DFT results

crystal	space group	theory	r2SCAN resistivity of a square wire of width 8 nm at 300 K [μΩ-cm]
Lu2IrPd	I4/mmm	DFT-r2SCAN	15.7
hexagonal B4Ru3	P63/mmc	DFT-r2SCAN	11.3
orthorhombic Al5LaNi2	Immm	DFT-r2SCAN	25.8
cubic BNi2	Fm-3m	DFT-r2SCAN	20.4
rock-salt BiY	-	DFT-r2SCAN	98.8
hexagonal AuPd	P-6m2	DFT-r2SCAN	11.7
trigonal AgLi3Pd2	P-3m1	DFT-r2SCAN	7.5
YbRu2P2	I4/mmm	DFT-r2SCAN	20.9
orthorhombic Ag2Ca2Li	Immm	DFT-r2SCAN	19.6
rhombohedral Ag2Li2Pd	R-3m	DFT-r2SCAN	7.0
Ti2InC	P63/mmc	DFT-r2SCAN	18.4
hexagonal LaPt2Sb2Sr	P63/mmc	DFT-r2SCAN	39.8
KHg2	Imma	DFT-r2SCAN	66.4
tetragonal B2MnTi2	P4/mbm	DFT-r2SCAN	21.7
orthorhombic GaMg4Sr	Cmcm	DFT-r2SCAN	22.0
hexagonal Rh2Tc	P63/mmc	DFT-r2SCAN	12.6
NaCl-type PTh	-	DFT-r2SCAN	23.6
TiAs	P63/mmc	DFT-r2SCAN	53.4
NbBeB	P63/mmc	DFT-r2SCAN	46.3
orthorhombic BeLaSi3Th	Imm2	DFT-r2SCAN	25.1
half-Heusler MgNiSb	-	DFT-r2SCAN	19.4
NaAgAl	Cmcm	DFT-r2SCAN	14.7
tetragonal PrRh2Si2	I4/mmm	DFT-r2SCAN	25.1
orthorhombic CaSn	Cmcm	DFT-r2SCAN	58.7